Simulation summary

Zn2Ni2CoFe3N2 in Fmmm, #69 by DFT-r2SCAN => mean interatomic distance between cobalt and its 2 nearest neighbouring atoms 1.869 Å